Computed values

Formula & Space group & Functional & Calculated band-gap energy [eV] \\
\hline
Cu$_{2}$AgIn$_{3}$ & Cmmm & r2SCAN meta-GGA & 0.00 \\
SrZrNSF & Pmmn & HSE06 hybrid DFT & 2.78 \\
RbCdAs & Pnma & r²SCAN+rVV10 & 0.13 \\
SnNbO$_{3}$ & P2/c & r²SCAN+rVV10 & 0.00 \\